Compound  Space group  Method  Result
ScNi6In6  Immm  DFT (r2SCAN)  elastic stiffness constant C11 200 GPa; elastic stiffness constant C12 74.0 GPa; elastic stiffness constant C13 85.0 GPa; elastic stiffness constant C22 247 GPa; elastic stiffness constant C23 73.1 GPa; elastic stiffness constant C33 209 GPa
C10H12F2O2S  P21  r²SCAN+rVV10  S-site Vzz -19.6 ×10²¹ V/m²; η of the EFG at S 0.33; S quadrupolar coupling constant CQ (absolute value) 33.0 MHz; highest nuclear quadrupole resonance frequency of sulfur 16.8 MHz
magnesium nickel plutonium oxide MgNiPuO₆  C2/c, No. 15  r²SCAN+U  mean atomic volume 11.3 Å^3/atom
TiP₂Se₆  Fdd2, No. 43  r²SCAN+rVV10  mean Bader atomic volume of titanium 9.8 Å^3; mean Bader atomic volume of phosphorus 14.5 Å^3; mean Bader atomic volume of selenium 35.2 Å^3
potassium copper thorium sulfide KCuThS₃  Cmcm, No. 63  r²SCAN shifted to the HSE06 gap  refractive index extrapolated to infinite wavelength 2.29; optical dielectric constant 5.23; n(589 nm) 2.41; Δn(λ → ∞) 0.220; double refraction for 589 nm light 0.276; Abbe coefficient 13
PtInGa4  P21/m  DFT (r2SCAN)  mean Bader atomic volume of platinum 22.4 Å^3; mean Bader atomic volume of indium 20.3 Å^3; mean Bader atomic volume of gallium 17.0 Å^3
potassium ytterbium mercury fluoride K₂YbHgF₆  C2, No. 5  DFT (r2SCAN)  unsigned on-site spin magnetic moment (Yb, w/ SOC) 0.76 μ_B; unsigned on-site spin magnetic moment (Hg, w/ SOC) 0.23 μ_B; spin contribution to the total magnetic moment with SOC 0.08 μB per formula unit
Y-Zr compound YZr₇  Fm-3m, No. 225  DFT (r2SCAN)  lightness (L*) 79; redness (a*) 2; CIELAB b* 2; colour coordinate C* (CIELAB) 3
cesium bismuth magnesium iodide CsBiMgI₆  P312, No. 149  r²SCAN+rVV10  electron DOS effective mass 2.4 mₑ; effective density of states in the conduction band at 300 K 9.6e+19 cm⁻³; gap to the next-higher conduction band 0.17 eV; hole eff. mass 6.9 mₑ; hole density-of-states effective mass 16 mₑ; effective density of states in the valence band at 300 K 1.6e+21 cm⁻³
La₂NiGeO₆  C2/m, No. 12  r²SCAN+U  max. atomic-sphere spin moment ms 1.69 μ_B
Rb2Sr2(CO3)3  I213  DFT (r2SCAN)  elastic stiffness constant C11 89.4 GPa; elastic stiffness constant C12 24.8 GPa; elastic stiffness constant C44 14.9 GPa
Ni₂FeGeO₆  P1, No. 1  r²SCAN+U  Ni 3d PDOS per atom integrated over occupied states 8.1; DOS-weighted average of E − E_VBM over occupied Ni 3d states -3.08 eV; Fe 3d PDOS per atom integrated over occupied states 5.6; DOS-weighted average of E − E_VBM over occupied Fe 3d states -6.07 eV; Ge 4s PDOS per atom integrated over occupied states 0.6; DOS-weighted average of E − E_VBM over occupied Ge 4s states -8.05 eV